Computed values

At the r2SCAN level, V6W5Cr (space group Immm) shows a bulk modulus of 223 GPa.